DFT results

ScPt2Sn in Fm-3m, (111) surface | DFT-r2SCAN | surface energy σ: 1.03 J/m^2
BiInSe2 in R-3m, (0001) surface | r2SCAN+rVV10 | surface energy σ: 0.33 J/m^2
CoMn$_{2}$Br$_{6}$(0 1 3) surface in Pnnm, #58 | r2SCAN+rVV10 | surface energy σ: 0.26 J/m^2
Cu3In2Ga3P2S6 in P-4m2, (001) surface | r2SCAN+rVV10 (remark: may be polar) | surface energy σ: 1.49 J/m^2
MnCoGa$_{2}$(1 1 0) surface in P4/mmm, #123 | DFT-r2SCAN | surface energy σ: 1.41 J/m^2
Ru$_{3}$Rh(10-10) surface in P6$_{3}$/mmc, #194 | DFT-PBEsol | surface energy σ: 2.82 J/m^2
RhPdSn(2 0 1) surface in Pnma, #62 | DFT-r2SCAN | surface energy σ: 1.41 J/m^2
double perovskite Sr$_{2}$ErRuO$_{6}$(0 0 1) surface | DFT-r2SCAN (remark: may be polar) | surface energy σ: 1.23 J/m^2